DFT results

Calculations on ordered In0.625Sc0.375N (P222, #16) with DFT-PBEsol yield a formation energy per atom of -0.65 eV atom⁻¹.
Calculations on Zn3Al2O6 (R3m, #160) with DFT-r2SCAN (remark: doubtful: it includes the strain energy of another functional's geometry) yield a formation energy per atom of -2.36 eV atom⁻¹.